Calculated properties

Crystal  Space group  Case  Method  Remark  Result
CoGa3  P42/mnm  (100) surface, 6.2 Å film  PET-OMat-S (machine-learned potential)  -  surface energy per unit area 1.37 J/m2
Hg4Zn2Se3Te3  Pm, no. 6  Bi replacing Te (next to 4 Hg), substituted fraction x = 1/6  PBEsol  doubtful: the moment doesn't fit the electron count, so bands are partly filled on this k-mesh  net spin magnetic moment per cell 0.629 μ_B; maximum atom-resolved spin moment 0.126 μ_B
Hf4ZrS10  P-3m1  V substituting for Hf (site 1 of 2), 1 in 12  PBEsol+DMFT  -  largest screened d-shell local moment in the paramagnetic phase 1.112 μ_B; largest instantaneous d-shell magnetic moment 1.861 μ_B
SrLa2Ag  P4mm  (110) surface, 10.6 Å film  HSE03  -  D(E) averaged from about 0.2 eV below to about 0.2 eV above EF 0.999 states/eV per atom
(110)-oriented K2Pd3Te4 surface  Fmmm, no. 69  film thickness 11.4 Å  r2SCAN  -  surface energy per unit area 0.60 J/m2
CrAl2  I41/amd  -  PBEsol  -  net spin moment 0.69 μB/atom
TaW3S5Se3  Cm, no. 8  neutral S-on-Se antisite defect (site 1 of 3), pure-element reservoirs, 24-atom supercell  HSE06+D3(BJ)  doubtful: it includes the strain energy of another functional's geometry  ΔEf -0.43 eV
K2NiF4-type potassium tetrafluorozincate  -  neutral Zn vacancy, simulation box of 35 atoms  PBEsol  -  calculated maximum gap around the Fermi energy 5.071 eV; calculated ε(lowest unoccupied) − ε(highest occupied) 0.000 eV
(110)-oriented ordered Zr0.5Ti0.5Pd surface  P4/mmm, no. 123  film thickness 10.8 Å  PBEsol  -  D(E) averaged from about 0.2 eV below to about 0.2 eV above EF 1.079 states/eV per atom
LaYGa2Al2  P-3m1  neutral Al vacancy, 24-atom cell  HSEsol  -  D(E) averaged from about 0.4 eV below to about 0.4 eV above EF 0.481 states/eV per atom
Ba2Ag2Sn  -  film with its surfaces parallel to the (010) planes, ≈13-Å-thick layer, indices in the ordered crystal's lattice basis  PBEsol  -  lattice constant a 9.022 angstrom; lattice constant b 12.15 angstrom; average nearest-neighbor distance 3.018 angstrom; out-of-plane distance between the outermost atoms 11.27 angstrom
(100)-oriented ZrRuAl surface  Cmcm, no. 63  film thickness 6.1 Å  PBEsol  -  electron work function 4.25 eV
ZrSHBr  R3m  -  vdW-DF3-opt1  -  calculated direct band gap 2.083 eV
(001)-oriented In2VO5 surface  Cmcm, no. 63  film thickness 15.4 Å  r2SCAN+D3(BJ)-ATM  -  net spin moment 0.12 μB/atom
Co5NiB2  C2  -  HISS  -  calculated electronic band gap 0.00 eV
bcc tantalum  -  substitutional Y, substituted fraction x = 1/32  HSE12  -  D(E) averaged from about 0.4 eV below to about 0.4 eV above EF 0.986 states/eV per atom
GaAlS2Se  Cm, no. 8  neutral Ga-on-Al antisite defect, simulation box of 30 atoms  PBE0  -  calculated maximum gap around the Fermi energy 3.516 eV; calculated ε(lowest unoccupied) − ε(highest occupied) 3.516 eV
(110)-oriented AgAuPdSn surface  F-43m, no. 216  film thickness 4.6 Å  r2SCAN  doubtful  D(E) averaged from about 0.2 eV below to about 0.2 eV above EF 0.425 states/eV per atom
(001)-oriented strontium nickelate surface  Pnma, no. 62  film thickness 5.3 Å  PBEsol+DMFT  -  largest screened d-shell local moment in the paramagnetic phase 0.000 μ_B; largest instantaneous d-shell magnetic moment 1.271 μ_B
Ca3PdIn3Ge2  P-62m  -  PET-OMat-S (machine-learned potential)  -  volume per atom 23.8 Å3/atom
tantalum pentoxide  C2/m, no. 12  -  HSE06  doubtful: two programs disagree under PBEsol  average nearest-neighbor distance 1.870 angstrom; lattice constant a 8.614 angstrom; lattice constant c 5.887 angstrom
(110)-oriented Sr4Cu2Al3 surface  C2/m, no. 12  film thickness 7.8 Å  r2SCAN+SOC  doubtful: it includes the strain energy of another functional's geometry  surface energy per unit area 0.66 J/m2
(110)-oriented Y5Ir4In surface  P4/mmm, no. 123  film thickness 4.7 Å  r2SCAN  -  electron work function 3.21 eV
cubic tantalum carbide  -  Cu replacing Ta, substituted fraction x = 1/16  r2SCAN  -  D(E) averaged from about 0.4 eV below to about 0.4 eV above EF 0.317 states/eV per atom